Computed values

Q: What does r2SCAN+rVV10 give for HfO2 with the monoclinic P21/c structure, Gd acceptors on 6.25% of the cation sublattice, O-site vacancies (1.56%) providing charge compensation (in-plane lattice fixed to the polar phase's (001) plane at +1% biaxial strain, most stable orientation of this phase, one Hf30Gd2O63 special quasirandom structure)?
A: The Gd effective coordination number is 6.8, the d_mean(Gd), bond length is 2.297 Å, the Hf effective coordination number is 6.6, the d_mean(Hf), bond length is 2.130 Å, the O effective coordination number is 3.4 and the d_mean(O), bond length is 2.136 Å.